Compound, Symmetry, System, Functional, Remark, "Effective diffusion activation energy, V vacancy mechanism, c direction, 300 °C, including vacancy formation and migration [eV]", "Ea = E_f + Em for diffusion along [001] mediated by Si antisite-vacancy pairs at 300 °C, effective value [eV]"
VSi2, P6222, 0.2 at.% V-rich, PBEsol + dilute-defect thermodynamics, the same calculation in r2SCAN missed its lab check on diffusion in compounds; a lower path may exist, 8.34, 13.10